{"formula": "CsF", "sg": "P63/mmc", "case": "temperature: 300", "xc": "PET-OMAD, anharmonic (SCPH) (on a structure that the potential relaxed and DFT didn't)", "minimum static SCPH frequency in the supercell at 300 K with a machine-learning interatomic potential [1/cm]": 15, "SCPH static frequency of the lowest cell-doubling phonon at 300 K with an MLIP [1/cm]": 15, "anharmonicity measure σ^A at 300 K (SCPH, MLIP)": 0.44, "F_vib(300 K, SCPH, MLIP) [meV per atom]": -64.6, "minimum T with no imaginary phonon modes (SCPH + MLIP) [K]": 0.0}